DFT results

Compound & Symmetry & Functional & Remark & E$_{surf}$ [J/m²] \\
\hline
Tm$_3$Sc$_2$Ru$_2$(310) surface & C2/c & DFT-r2SCAN & perhaps lowered by a distortion & 1.28 \\